First-principles data

[GGA-PBEsol] tetragonal In2GaAlN4 (I-4, tetragonal): lattice constant a = 4.732 Å, lattice constant c = 9.280 Å, density = 6.111 g/cm³, mean distance to the nearest neighbour = 1.971 Å
[GGA-PBEsol] monoclinic YGa2AlN4 (Pm, monoclinic), -0.8% [100] uniaxial strain: lattice constant a = 5.157 Å, lattice constant b = 3.309 Å, lattice constant c = 5.871 Å, density = 5.161 g/cm³, mean distance to the nearest neighbour = 1.939 Å, shortest distance from N to its first shell of neighbours = 1.835 Å
[GGA-PBEsol] monoclinic Pt3LiPd (P2/m, monoclinic): lattice constant a = 4.674 Å, lattice constant b = 2.718 Å, lattice constant c = 11.37 Å, density = 16.25 g/cm³, mean distance to the nearest neighbour = 2.676 Å, β of the conventional cell = 98.45 °
[GGA-PBE] InGaNAs (Pm), -0.5% biaxial strain in the (001) plane: lattice constant a = 6.562 Å, lattice constant b = 3.742 Å, lattice constant c = 12.86 Å, density = 5.843 g/cm³, mean distance to the nearest neighbour = 2.183 Å, shortest distance from In to its first shell of neighbours = 2.180 Å